DFT results

HSE06 on r2SCAN+rVV10 geometries run on a free-standing (110) film of 8 cation layers cut from polar orthorhombic (Pca21) HfO2, polar axis c, bare (remark: this method missed its lab check; the k-mesh can miss a band edge) finished: ionization energy from the bulk VBM averaged over both surfaces = 6.92 eV